crystal; space group; case; functional; result
cinnabar HgTe; -; temperature: 300, bands: hse06, carriers: electrons, doping: 19; perturbation theory (r²SCAN); ε∞ used in AMSET 14.4
magnesium tin oxide Mg2SnO4; Pbam, orthorhombic; (010) face; r2SCAN meta-GGA; IP 6.94 eV
CuI; C2/m; -; r²SCAN+rVV10; net spin moment 0.00 μB/atom
Zn8Se7S; F-43m; -; r²SCANh; "computed band-gap energy (incl. SOC) 2.40 eV; crystal density 5.15 g/cm³; formation energy ΔEcp relative to the most competing phases 5 meV/atom"
Al2BeCSe2; I-4m2, tetragonal; -; r2SCAN meta-GGA; formation energy from the elements -0.64 eV atom⁻¹
Ga2SrAs2O; P63mc, hexagonal; -; r²SCANh, of the electrons alone, at long wavelengths; "double refraction 0.522; optical index n 2.778"
cadmium titanium nitride CdTiN2; Pna21, orthorhombic; -; r2SCAN meta-GGA; atomic volume 13.9 Å^3/atom
Ti5CuBi3 intermetallic; P63/mcm, hexagonal; -; r2SCAN meta-GGA; "crystal density 9.18 g/cm³; formation energy ΔEcp relative to the most competing phases 16 meV/atom; E_coh per atom 4.01 eV atom⁻¹; total DOS at the Fermi energy 0.55 per eV per atom"